| Compound | Symmetry | Case | Theory | Quadrupolar coupling constant of ⁹¹Zr [MHz] | Voronoi spin population of the atom [electrons] |
|---|---|---|---|---|---|
| monoclinic ZrO2 | P21/c | Ca_Zr-N_O complex, charge +2, spin 1/2, on the O site with 3 Zr at a mean 2.09 Å, about C1 symmetry, nucleus: Zr with 7 O at 2.03 to 2.27 Å and 1 N at 2.58 Å, 2.58 Å from the atom with the most spin | r2SCAN on HSE06 geometries | 36.2 | 0.003 |